DFT results

At the PBEsol level, substitutional Cd on the Ag site (Cd_Ag) in Cs3Ag3P2 [R-3m, No. 166] (1 in every 12 substituted) (remark: doubtful) shows a ΔE_sub of 0.57 eV. According to r2SCAN, substitutional Cd on the Ag site (Cd_Ag) in Pd2Au5Ag [Pbam, No. 55] (1 in every 4 substituted) has a ΔE_sub of -0.78 eV.